DFT (PBEsol) predicts that a (010)-oriented Cs2PdAuO4 surface (space group Amm2) (d_slab = 13.0 Å) has a vacuum work function of 3.7 eV.
HSE06 hybrid DFT gives a (100)-oriented K2LiScCl6 surface (space group I4/m) (d_slab = 6.9 Å) an E_surf of 0.2 J/m^2.
r2SCAN+SOC gives Si substituting for Bi in LaYBi2 (space group R-3m) (1 in 14) (remark: doubtful: it includes the strain energy of another functional's geometry) a ΔE_sub of 1.2 eV.
r2SCAN+rVV10 gives Rb2FeH4 (space group I4/mmm) a magnetic moment per atom of 0.3 μB/atom.
DFT (PBEsol) predicts that vanadium on the Mn site in Y2ZnMnO6 (space group C2/m) (1 in every 4 substituted) has a ΔE_sub of -1.4 eV.
DFT-LDA predicts that Ru2Ir3Zn (space group P4/mmm) has a DOS within ~0.4 eV of E_F of 0.783 states/eV per atom.
HSE06 hybrid DFT gives a (010)-oriented HfNb2P surface (space group Cmcm) (d_slab = 14.7 Å) a DOS within ~0.2 eV of E_F of 0.467 states/eV per atom.
DFT-LDA gives a neutral Zr self-interstitial in Zr3N2 (space group R-3c) (supercell size: 30 atoms, chemical potential limit: Zr-rich) (remark: doubtful: it includes the strain energy of another functional's geometry) an E_form of 5.6 eV.
WC gives a (010)-oriented SrZnSn2 surface (space group P21/m) (d_slab = 9.0 Å) (remark: doubtful) a DOS within ~0.2 eV of E_F of 0.356 states/eV per atom.
HSE06 hybrid DFT gives a (11-20)-oriented Ti4C2PSe surface (space group P-6m2) (d_slab = 8.0 Å) a calculated E_gap of 0.0 eV.
DFT (PBEsol) gives SnZrCl6 (space group R-3) a calculated largest eigenvalue gap in the neighborhood of the Fermi level of 2.128 eV and a calculated energy gap between occupied and unoccupied states of 2.128 eV.
vdW-DF3-opt1 predicts that the (100) surface of MgCdTe2 (space group Pmn21) (11.4 Å film) has a calculated E_gap of 1.9 eV.